According to r2SCAN+rVV10, O/H-Ge(110) (one H atop every surface Ge, 1.5 O per nm²) (periodic surface cell, 1.36 nm² in area) has a number of back bonds broken in the simulation cell of 0.
At the r2SCAN+rVV10 level, initially bare Pd(111), after adsorbing 22.9 F per nm² (0.79 nm² cell) (remark: a rebuilt layer, which a real surface needn't reach; r2SCAN+rVV10's magnetism here may be an artefact) shows a number of back bonds broken in the simulation cell of 41.
At the r2SCAN+rVV10 level, initially bare rutile-phase TiO₂(110) with O replaced by Br (2 Br per O) at an areal density of 5.2 O nm⁻² (periodic surface cell, 1.15 nm² in area) (remark: a rebuilt layer, which a real surface needn't reach; sensitive to the slab's thickness) shows a number of back bonds broken in the simulation cell of 3.
At the r2SCAN+rVV10 level, the 4H-SiC(0001) surface with every top-layer Si capped by one H, after 9.2 H per nm² are exchanged for Cl (periodic surface cell, 0.98 nm² in area) (remark: a rebuilt layer, which a real surface needn't reach; on the hexagonally stacked one of this polytype's two terraces) shows a number of back bonds broken in the simulation cell of 12.
According to r2SCAN+rVV10, the TiO₂-terminated (001) face of tetragonal SrTiO₃, bare to begin with, after each of 0.8 O per nm² is replaced by 2 Br (periodic surface cell, 1.21 nm² in area) has a number of back bonds broken in the simulation cell of 0.
At the r2SCAN+rVV10 level, O-covered Rh(111) at a coverage of 8.0 O atoms/nm², starting from the clean surface (periodic surface cell, 0.75 nm² in area) (remark: r2SCAN+rVV10's magnetism here may be an artefact) shows a number of back bonds broken in the simulation cell of 0.
According to r2SCAN+rVV10, O-covered Ag(111) at a coverage of 20.8 O atoms/nm², starting from the clean surface (periodic surface cell, 0.86 nm² in area) (remark: a rebuilt layer, which a real surface needn't reach; the slab may be too thin) has a number of back bonds broken in the simulation cell of 55.
At the r2SCAN+rVV10 level, initially bare ZrN(100), after adsorbing 1.2 S per nm² (0.84 nm² cell) shows a number of back bonds broken in the simulation cell of 0.